DFT results

HSE06 gives a CoPd2(100) slab (C2/m, No. 12) (4.8 Å film) (remark: doubtful: it includes the strain energy of another functional's geometry) a surface formation energy of 1.64 J/m^2.
PBEsol gives a MgNb2Ir2(100) slab (P4/mbm, No. 127) (7.6 Å film) a surface formation energy of 2.70 J/m^2.
MACE-MPA-0 (machine-learned potential) gives the (101) surface of NbNi4Al5 (P4/mmm) (8.4 Å film) a surface formation energy of 2.25 J/m^2.
r2SCAN predicts that a corundum-type gallium sesquioxide(0001) slab (6.7 Å film) has a surface formation energy of 1.19 J/m^2.
SevenNet-l3i5 (machine-learned potential) predicts that an α-Sr2CrO4(001) slab (I4/mmm, No. 139) (6.3 Å film) has a surface formation energy of 0.52 J/m^2.
PET-OMat-S (machine-learned potential) predicts that an YSc2Al(110) slab (P4mm, No. 99) (4.7 Å film) has a surface formation energy of 0.98 J/m^2.
rev-vdW-DF2 predicts that a SrMg4(110) slab (I4/m, No. 87) (5.1 Å film) (remark: doubtful: it includes the strain energy of another functional's geometry) has a surface formation energy of 0.61 J/m^2.
PBEsol predicts that a RbSb2(110) slab (C2/m, No. 12) (15.9 Å film) has a surface formation energy of 0.48 J/m^2.
LAK predicts that the (001) surface of RuSeTe (P213) (6.2 Å film) (remark: doubtful: it includes the strain energy of another functional's geometry) has a surface formation energy of 0.71 J/m^2.
PBEsol gives a Mn2Fe2Co(10-11) slab (R-3m, No. 166) (8.4 Å film) (remark: doubtful) a surface formation energy of 3.23 J/m^2.
WC predicts that a BPSe4(100) slab (I-4, No. 82) (8.4 Å film) (remark: doubtful: it includes the strain energy of another functional's geometry) has a surface formation energy of 0.54 J/m^2.
EAM (force field) predicts that the (101) surface of Ag3Cu7 (P4/mmm) (8.4 Å film) has a surface formation energy of 1.42 J/m^2.
SevenNet-0 (machine-learned potential) predicts that a Sc2Si3(100) slab (Fdd2, No. 43) (6.7 Å film) has a surface formation energy of 1.06 J/m^2.
HSE06 gives a CoNiAs(010) slab (Pnma, No. 62) (7.0 Å film) (remark: doubtful: it includes the strain energy of another functional's geometry) a surface formation energy of 1.81 J/m^2.
PET-OMat-S (machine-learned potential) gives a PtCuAl(110) slab (F-43m, No. 216) (8.2 Å film) a surface formation energy of 1.13 J/m^2.
HISS+SOC predicts that the (100) surface of PtPb2 (I4/mcm) (7.0 Å film) (remark: doubtful: it includes the strain energy of another functional's geometry) has a surface formation energy of 0.22 J/m^2.
vdW-DF gives a Ru6Pt(100) slab (C2/m, No. 12) (8.8 Å film) (remark: doubtful: it includes the strain energy of another functional's geometry) a surface formation energy of 2.47 J/m^2.
PET-OMat-S (machine-learned potential) gives the (100) surface of MgCo4Ge6 (I-42m) (9.1 Å film) a surface formation energy of 1.60 J/m^2.
HSE06 predicts that the (100) surface of Pt7Ga2Sn (I4/mmm) (4.0 Å film) (remark: doubtful: it includes the strain energy of another functional's geometry) has a surface formation energy of 1.65 J/m^2.
r2SCAN+D4 predicts that a CsO3Br(11-20) slab (R3m, No. 160) (6.4 Å film) has a surface formation energy of 0.26 J/m^2.
r2SCAN+SOC predicts that a MgPtIn(100) slab (I4mm, No. 107) (15.6 Å film) has a surface formation energy of 1.20 J/m^2.
r2SCAN predicts that the (010) surface of Zr3MoRu2Si3 (Amm2) (5.9 Å film) has a surface formation energy of 2.63 J/m^2.
MEAM (force field) predicts that a Co3Ni(111) slab (Pm-3m, No. 221) (10.0 Å film) has a surface formation energy of 1.79 J/m^2.
PBEsol gives a BaRh2B2(101) slab (I4/mmm, No. 139) (3.7 Å film) a surface formation energy of 1.56 J/m^2.
PET-MAD-S 1.6 (machine-learned potential) predicts that the (11-20) surface of AuGa (P63/mmc) (9.6 Å film) has a surface formation energy of 0.79 J/m^2.
HISS gives a MgZn2O3(010) slab (Cc, No. 9) (4.8 Å film) (remark: doubtful: it includes the strain energy of another functional's geometry) a surface formation energy of 1.31 J/m^2.
PBEsol gives a Sc2PdZn6(100) slab (C2/m, No. 12) (9.0 Å film) a surface formation energy of 1.23 J/m^2.
r2SCAN predicts that a NaCrSe2(11-20) slab (R3m, No. 160) (3.7 Å film) has a surface formation energy of 0.53 J/m^2.
PBEsol gives a Nb2Ru(10-10) slab (P-3m1, No. 164) (7.8 Å film) a surface formation energy of 2.85 J/m^2.
EAM (force field) predicts that a Fe4Pt2Pd3(100) slab (C2/m, No. 12) (4.0 Å film) has a surface formation energy of 2.40 J/m^2.
PBEsol gives a BeCdHgTe3(010) slab (Cm, No. 8) (10.9 Å film) a surface formation energy of 0.24 J/m^2.
PBEsol gives a SrRhSn(100) slab (P4/nmm, No. 129) (13.4 Å film) a surface formation energy of 0.78 J/m^2.